3C-SiC (space group F$\bar{4}$3m, No. 216), interstitial lanthanum atom ($\mathrm{La_{i}}$), in the lowest form on its migration path by r2SCAN (remark: not checked against measurements) => ΔV$_{rel}$ (q = +3, E$_{F}$ = E$_{V}$) 26.0 Å3, relaxation volume at charge +3, Fermi level at the bottom of the conduction band 24.6 Å3
bare cubic TaN(100), distorted, C atom (in C6H15NSi; bonded to H, N and 2 C; one of 2 alike) of reacted SiH3(NiPr2) (split into C6H16NSi (on N and Ta) and H (on Ta)), coverage 0.65 per nm² by PBEsol ΔSCF on r²SCAN+rVV10 geometries (remark: not checked against measurements; the thin slab distorts; the surface is metastable, as it has a lower form; the slab is probably too thin, so it may be 0.4 eV off; other products may be lower) => core-level C 1s binding-energy shift (relative to C bonded to H, N and 2 C in gaseous SiH3(NiPr2), after adding the adsorbate-free surface's work function) -1.69 eV
a-In–Ga–Zn–O with cation ratio In:Ga:Zn = 5:1:6, Zn atom (bonded to 4 O; 2.47 Å from the defect) at interstitial H (charge +1; as a hydroxyl; nearest metals Zn at 2.5 Å, Zn at 2.6 Å, In at 2.7 Å, In at 3.0 Å and Zn at 3.3 Å) by r2SCAN (remark: such values missed their lab check; a learned potential made the glass) => ⁶⁷Zn C_Q -30.4 MHz, electric field gradient asymmetry parameter 0.33
a-In–Ga–Zn–O with cation ratio In:Ga:Zn = 2:1:2, O atom (bonded to 3 In and 1 Zn; 3.23 Å from the defect) at an O vacancy (charge +2; the missing O was bonded to 3 In; nearest metals In at 2.2 Å, In at 2.9 Å, In at 3.0 Å, Zn at 3.1 Å and Ga at 3.6 Å) by r2SCAN (remark: such values missed their lab check; a learned potential made the glass) => ¹⁷O quadrupole coupling C_Q (eQV_zz/h) -2.03 MHz, electric field gradient asymmetry parameter 0.26
oxidation of Si(SiH$_{3}$)(OH)$_{2}$-SiH$_{3}$ (a cluster analogue of silicon) at its Si-Si linkage by H$_{2}$O$_{2}$ plus HCl in aqueous media, 3 further explicit waters, etchant at 1 mol/L, its parts already together, multistep oxidation by ωB97M-V/SMD//B3LYP-D4 (remark: this method missed its lab check; in ωB97M-V/SMD it lies below a neighboring minimum, so is no barrier from that side) => Gibbs free energy of the first transition state (Si-O bond formation and H transfer) relative to the separated reactants at 25 °C 52.2 kJ/mol
gas-phase dissociative ionization e⁻ + GaMe(OAc) → Ga(OAc) + CH3⁺ + 2 e⁻ by CCSD(T)//ωB97X-D3(BJ) (remark: not checked against measurements) => minimum energy thermochemically required for the reaction at 0 K 10.86 eV
polar dissociation of an isolated Ge(GeH$_{3}$)Cl$_{3}$ molecule to Ge(GeH$_{3}$)Cl$_{2}$⁺ and Cl⁻ by electron impact by ωB97M-V//ωB97X-D3(BJ) (remark: not checked against measurements) => minimum energy thermochemically required for the reaction at 0 K 7.71 eV
Au_4 on single-layer MoS$_{2}$, lowest form found, unreacted with the surface by HSE06+D3(BJ)//r²SCAN+rVV10 (remark: the same calculation in r2SCAN+rVV10 missed its lab check) => average adatom–adatom binding energy per atom of the cluster, isolated-adatom reference (positive = attractive) 1.20 eV, average energy per atom needed to remove all atoms of the cluster from the surface to vacuum as free atoms 2.14 eV, fragmentation energy into adsorbed clusters of 2 and 2 atoms 1.13 eV
pristine m-HfO$_{2}$($\bar{1}$11), ordered monolayer of the carboxylic acid C11H5F17O2 (R-COOH → RCOO* + H*, R = 1H,1H,2H,2H-perfluorodecyl, H* on a surface anion) by r²SCAN+rVV10 on rev-vdW-DF2 geometries (remark: this kind of calculation missed its lab check) => packing density with the lower energy per molecule (2.29 vs. 3.44) 2.29 molecules/nm²
MgO, interstitial fluorine atom ($\mathrm{F_{i}}$), charge -1, no free-carrier scattering by r²SCAN + T-matrix and Boltzmann transport (remark: this method missed its lab check on dopants that give free carriers; the defect's scattering is probably a little low; may not be converged in the phonon mesh) => lattice thermal conductivity at 300 K for a defect concentration of 1 × 10¹⁷ cm⁻³ 53.7 W/mK, κ$_{L}$ at 300 K with 1 × 10¹⁸ defects/cm³ 53.2 W/mK, lattice heat conductivity for 1 × 10¹⁹ defects per cubic centimeter at 300 K 49.7 W/mK, lattice heat conductivity for 1 × 10²⁰ defects per cubic centimetre at 300 K 35.4 W/mK, 300 K lattice thermal conductivity at a defect density of 1E21 cm-3 15.3 W/mK
cubic GaAs (space group F$\bar{4}$3m, No. 216), in biaxial tension in (111), equal strains in the plane, free along its normal by r2SCAN => in-plane normal stress component parallel to [1$\bar{1}$0] at the stress maximum (positive if tensile) 12.9 GPa, tension-positive in-plane direct stress at right angles to [1$\bar{1}$0] at the highest stress reached 12.9 GPa, shortest Ga–As bond length at peak stress among bonds present in the unstrained crystal 2.44 angstrom, maximum Ga–As bond length at peak stress (bonds as defined in the unstrained crystal) 2.85 angstrom
amorphous In-Ga-Zn oxide (In:Ga:Zn = 5:1:3), O atom (bonded to 3 In and 1 Zn; 2.77 Å from the defect) at an O vacancy holding one H (charge +1; as H on metal; the missing O was bonded to 3 In and 1 Zn; nearest metals In at 2.0 Å, In at 2.2 Å, Zn at 2.2 Å, In at 2.7 Å and In at 3.5 Å) by r2SCAN (remark: not checked against measurements; a learned potential made the glass; without the cell's charged background, about 0.2 eV higher per unit of positive charge; with the core hole its sign may differ) => initial-state ΔBE(O 1s) vs. the O mean in the defect-free film 0.19 eV, defect-induced initial-state shift in the O 1s binding energy of the same atom 0.14 eV
cleavage of the Si–O bond in Si(CH$_{3}$)$_{3}$-OSiH$_{3}$, a molecular model of low-k organosilicate glass, by the OH⁻ ion in water, 3 further explicit waters, etchant at 1 mol/L, associative path by LC-ωPBE-D3(BJ)/SMD//B3LYP-D4 (remark: this method missed its lab check; the change with temperature is unreliable) => log10 k (Eyring, per bond, k in s⁻¹, 80 °C, 1 M etchant) -0.6
melt-quenched amorphous InGaZnO$_{4}$ (quench rate 270 K/ps), O atom (bonded to 3 In and 1 Ga; 3.40 Å from the defect) at an O vacancy holding one H (charge +1; as H on metal; the missing O was bonded to 1 In, 1 Ga and 2 Zn; nearest metals Zn at 1.6 Å, In at 2.2 Å, Zn at 2.6 Å, Ga at 3.1 Å and In at 3.4 Å) by r2SCAN (remark: such values missed their lab check; a learned potential made the glass; includes a lasting rearrangement of the glass) => ¹⁷O quadrupole coupling C_Q (eQV_zz/h) 2.63 MHz, electric field gradient asymmetry parameter 0.79
the gas-phase dissociative ionization e⁻ + Ru(allyl)(CO) → Ru(allyl) + CO⁺ + 2 e⁻ by PBE0-D3(BJ)//ωB97X-D3(BJ) (remark: not checked against measurements) => minimum energy thermochemically required for the reaction at 0 K 16.31 eV
bare α-Al2O3(0001), Al atom (bonded to 3 C, and to O and Al of the surface) of intact adsorbed AlEt3, coverage 0.73 per nm² by PBEsol ΔSCF on r²SCAN+rVV10 geometries (remark: not checked against measurements; at best metastable, as a reacted form is lower) => aluminum 2p3/2 binding energy minus that of aluminum bonded to 3 carbon atoms in gaseous AlEt3 -0.64 eV